According to r2SCAN, ZnIr2Mn (Fm-3m, no. 225) has an absorption of a small sphere in water (400 to 700 nm) of 11 μm²/μm³ and an absorption of a small sphere in water (700 to 1350 nm) of 3.7 μm²/μm³.